HSE06 ΔSCF on r2SCAN+rVV10 geometries gives a C atom (bonded to 3 H and N; one of 2 alike) of intact adsorbed HNMe2 on hydroxylated (0001) surface of wurtzite ZnO with 5.6 bridging OH groups per nm² (coverage 0.92 per nm²) (remark: not checked against measurements; the slab has an unscreened polarization field; a bond of the surface opens) a core-level shift of C 1s, referenced to C bonded to 3 H and N in isolated gas-phase HNMe2 of -1.56 eV. RPBE ΔSCF on r2SCAN+rVV10 geometries gives a C atom (bonded to 2 H, N and C) of intact adsorbed HNEtMe on bare Rh(111) slab (coverage 1.01 per nm²) (remark: not checked against measurements) a core-level C 1s binding-energy shift (relative to C bonded to 2 H, N and C in gaseous HNEtMe, after adding the adsorbate-free surface's work function) of -0.62 eV. HSE06 ΔSCF on r2SCAN+rVV10 geometries gives a C atom (bonded to 3 H and C) of intact adsorbed BuPO3H2 on OH-terminated amorphous Al$_2$O$_3$ (7.2 OH nm⁻²) (coverage 0.45 per nm²) (remark: not checked against measurements; one small patch, and a learned potential made the glass; the surface is metastable, as it has a lower form) a core-level C 1s binding-energy shift (relative to C bonded to 3 H and C in gaseous BuPO3H2) of -0.76 eV. r2SCAN ΔSCF on r2SCAN+rVV10 geometries gives a C atom (bonded to 3 H and C; one of 6 alike) of intact adsorbed SiH2(NHtBu)2 on (0001) surface of ruthenium with every fcc hollow occupied by one hydrogen atom (coverage 0.63 per nm²) (remark: not checked against measurements; at best metastable, as a reacted form is lower; the hole is probably overscreened in this small cell; a charge-transfer final state, so the main line may lie higher) a core-level C 1s binding-energy shift (relative to C bonded to 3 H and C in gaseous SiH2(NHtBu)2, after adding the adsorbate-free surface's work function) of -0.28 eV and a final-state (screening) part of the C 1s shift (relative to C bonded to 3 H and C in gaseous SiH2(NHtBu)2, after adding the adsorbate-free surface's work function) of -1.17 eV. HSE06 ΔSCF on r2SCAN+rVV10 geometries gives a C atom (bonded to 2 H and 2 C; one of 2 alike) of intact adsorbed BuNH2 on Si(100)-(2×1), with one Cl on each dimer atom (coverage 0.85 per nm²) (remark: not checked against measurements) a core-level C 1s binding-energy shift (relative to C bonded to 2 H and 2 C in gaseous BuNH2, a mean over 2 such atoms) of 0.35 eV. HSE06 ΔSCF on r2SCAN+rVV10 geometries gives a C atom (in C4H12NO3Si; bonded to 3 H and N; one of 2 alike) of the adsorbed product of the step O-SiMe2(NMe2)* + O3 → O-SiMe(NMe2)(CH2-OOOH)* (earlier: SiMe2(NMe2)2 binds at O-H and loses NMe2 as HNMe2) on α-cristobalite SiO$_2$(101) slab with single (Q3) silanols at a coverage of 4.9 nm⁻² (coverage 0.61 per nm²) (remark: not checked against measurements; the product may have lower forms) a C 1s core-level shift with respect to C bound to 3 H and N in gaseous bis(dimethylamino)dimethylsilane of 0.16 eV. HSE06 ΔSCF on r2SCAN+rVV10 geometries gives a C atom (in C2H5; bonded to 2 H and C, and to Si of the surface; one of 3 alike) of reacted AlEt3 (split into Al (on N) and 3 × C2H5 (on Si)) on clean β-Si$_3$N$_4$(0001) surface (coverage 0.67 per nm²) (remark: not checked against measurements; the surface is metastable, as it has a lower form; other products may be lower) a core-level shift (CLS) of C 1s relative to carbon bonded to 2 H, one C and one Al in the free AlEt3 molecule of 0.32 eV. HSE06 ΔSCF on r2SCAN+rVV10 geometries predicts that a C atom (in C6H17HfN2O; bonded to 3 H and C; one of 2 alike) of the adsorbed product of the step O-Hf(NEtMe)3* + H2O → O-Hf(NEtMe)2(OH)* + HNEtMe (earlier: Hf(NEtMe)4 binds at O-H and loses NEtMe as HNEtMe) on hydroxylated hexagonal La$_2$O$_3$(0001) with a surface OH concentration of 10.0 × 10¹⁴ cm⁻² (coverage 0.83 per nm²) (remark: not checked against measurements; one of several forms of this termination; the surface is metastable, as it has a lower form; the product may have lower forms; a little less sure, as it converged slowly) has a C 1s CLS (ref.: C bonded to 3 H and 1 C in gaseous Hf(NMeEt)4) of -1.37 eV.